Calculated properties

| formula | symmetry | functional | remark | mixing energy relative to FePd$_{3}$ and HfPd$_{3}$ in the Pm$\bar{3}$m structure [meV atom⁻¹] |
|---|---|---|---|---|
| Hf2FePd9 | P-3m1 | PBEsol+SOC | not the ground state; doubtful: it includes the strain energy of another functional's geometry | -5.825 |